{"compound": "TaN", "space_group": "P-6m2", "system": "free-standing 1.23 nm diameter [10-10] nanowire, 56 atoms per repeat, as Ta28N28, 300 K, current along the wire", "method": "r2SCAN", "remark": "not checked against measurements; magnetic here, unlike the bulk, perhaps spuriously; very sensitive to the Fermi level; another spin state competes; the k-mesh may miscount a channel", "ballistic conductance (Fermi level shifted by -0.2 eV) [G₀]": 2.18, "ballistic conductance (Fermi level shifted by -0.1 eV) [G₀]": 2.26, "ballistic conductance (Fermi level shifted by +0.1 eV) [G₀]": 1.75, "ballistic conductance (Fermi level shifted by +0.2 eV) [G₀]": 1.81}
{"compound": "gold", "space_group": "Fm-3m, no. 225", "system": "free-standing [110] NW (diameter 1.04 nm), 14 atoms per repeat, 300 K, current along the wire", "method": "PBEsol + non-self-consistent spin-orbit coupling on rescaled r2SCAN geometries", "remark": "not checked against measurements", "ballistic conductance [G₀]": 11.7, "ballistic conductance per cross-sectional area [×10¹⁵ S/m²]": 1.10, "ratio to the bulk's ballistic conductance per area": 1.20, "ratio to the bulk's conductivity (at the same constant relaxation time)": 1.07}
{"compound": "AlPt", "space_group": "P213, no. 198", "system": "free-standing [100] NW (diameter 0.55 nm), 8 atoms per repeat, as Al4Pt4, 300 K, current along the wire", "method": "PBEsol + non-self-consistent spin-orbit coupling on rescaled r2SCAN geometries", "remark": "not checked against measurements; partly reconstructed from the ideal cut", "ballistic conductance (Fermi level shifted by -0.2 eV) [G₀]": 2.24, "ballistic conductance (Fermi level shifted by -0.1 eV) [G₀]": 3.57, "ballistic conductance (Fermi level shifted by +0.1 eV) [G₀]": 3.25, "ballistic conductance (Fermi level shifted by +0.2 eV) [G₀]": 3.89}
{"compound": "cobalt monosilicide", "space_group": "P213, no. 198", "system": "free-standing [110] NW (diameter 0.81 nm), 30 atoms per repeat, as Co15Si15, 300 K, current along the wire", "method": "r2SCAN", "remark": "not checked against measurements; magnetic here, unlike the bulk, perhaps spuriously", "ballistic conductance [G₀]": 1.80, "ballistic conductance per cross-sectional area [×10¹⁵ S/m²]": 0.274, "ratio to the bulk's ballistic conductance per area": 4.16, "ratio to the bulk's conductivity (at the same constant relaxation time)": 4.86, "share of the ballistic conductance in the majority spin channel [%]": 46}
{"compound": "dinickel silicide", "space_group": "Pnma, no. 62", "system": "free-standing [001] NW (diameter 0.48 nm), 12 atoms per repeat, as Ni8Si4, 300 K, current along the wire", "method": "RPBE on rescaled r2SCAN geometries", "remark": "not checked against measurements; functionals differ widely on its moments; its moments gain little, and may vanish with more k-points", "ballistic conductance [G₀]": 2.18, "ballistic conductance per cross-sectional area [×10¹⁵ S/m²]": 0.890, "ratio to the bulk's ballistic conductance per area": 1.51, "ratio to the bulk's conductivity (at the same constant relaxation time)": 1.19, "share of the ballistic conductance in the better-conducting spin channel [%]": 51}
{"compound": "Ag", "space_group": "Fm-3m", "system": "free-standing 0.55 nm diameter [110] nanowire, 4 atoms per repeat, 300 K, current along the wire", "method": "RPBE on rescaled r2SCAN geometries", "remark": "not checked against measurements", "ballistic conductance [G₀]": 3.00, "ballistic conductance per cross-sectional area [×10¹⁵ S/m²]": 0.928, "ratio to the bulk's ballistic conductance per area": 1.07, "ratio to the bulk's conductivity (at the same constant relaxation time)": 1.04}
{"compound": "nickel monosilicide", "space_group": "Pnma, no. 62", "system": "free-standing [001] NW (diameter 1.07 nm), 42 atoms per repeat, as Ni21Si21, 300 K, current along the wire", "method": "r2SCAN", "remark": "not checked against measurements; partly reconstructed from the ideal cut", "ballistic conductance [G₀]": 4.04, "ballistic conductance per cross-sectional area [×10¹⁵ S/m²]": 0.349, "ratio to the bulk's ballistic conductance per area": 0.694, "ratio to the bulk's conductivity (at the same constant relaxation time)": 0.228}
{"compound": "scandium trialuminide", "space_group": "Pm-3m, no. 221", "system": "free-standing [100] NW (diameter 0.92 nm), 16 atoms per repeat, as Al12Sc4, 300 K, current along the wire", "method": "RPBE on rescaled r2SCAN geometries", "remark": "not checked against measurements; very sensitive to the Fermi level", "ballistic conductance [G₀]": 2.72, "ballistic conductance per cross-sectional area [×10¹⁵ S/m²]": 0.307, "ratio to the bulk's ballistic conductance per area": 0.535, "ratio to the bulk's conductivity (at the same constant relaxation time)": 0.243}